Simulation summary

Q: What does HSE give for β-W ([110] axis strained by +1%, remaining dimensions unchanged)?
A: The electronic density of states near the Fermi level (within about 0.2 eV) is 0.261 states/eV per atom, the strain energy Es is 2.441 meV atom⁻¹ and the stress along the uniaxial loading direction (positive for tension) is 4.916 GPa.

Q: What does r2SCAN-L give for Heusler InCu2Ti?
A: The formation energy from the elements is -0.12 eV per atom.

Q: What does rVV10 give for NbSO in Pm?
A: The formation energy from the elements is -1.77 eV per atom.

Task: estimate the GGA-PBEsol result for Rb3ClIBr in Imm2.
Answer: static dielectric constant 6.5

Task: estimate the HSE result for VTaZn3O8 in Cmc21.
Answer: highest Gamma-point phonon wavenumber of the calculated cell 906.2 1/cm and energy of mixing ΔE_mix (reference states: Zn3V2O8 and Zn3Ta2O8, both in space group Cmce) -1.877 meV atom⁻¹

Q: What does MACE-MPA-0 (machine-learned potential) give for TaGe in Cmcm (remark: doubtful: it relaxed to a cell whose proportions differ from the given one's by over 8%)?
A: The formation energy from the elements is -0.10 eV per atom.

Q: What does LDA give for PtPdCr6N2 in Fm-3m?
A: The K0 is 320 GPa.

Q: What does AM05 give for TiAs in P-6m2 ((0001)-plane biaxial strain: -1%)?
A: The electronic density of states near the Fermi level (within about 0.2 eV) is 0.923 states/eV per atom, the ⟨vF⟩ is 2.435 10⁵ m/s, the spin polarisation of the electronic states near the Fermi level is -20.87 %, the maximum site-projected spin moment is 0.481 Bohr magnetons, the strain energy Es is 1.775 meV atom⁻¹ and the average in-plane stress (tensile positive) is -1.476 GPa.

Q: What does LDA give for Au3PtMg4Sb4 in P-43m?
A: The V/N is 21.2 Å3/atom.

Q: What does HSE give for PbAg2BeO4 in I-4 (remark: doubtful)?
A: The theoretical VBM–CBM gap is 0.66 eV.

Q: What does GGA-PBEsol give for ZnCd4S5 in R3m (remark: without LO-TO splitting)?
A: The top zone-centre optical mode is 323 1/cm.

Task: estimate the r²SCAN result for HgZn3S3Se in R3m.
Answer: V/N 21.8 Å3/atom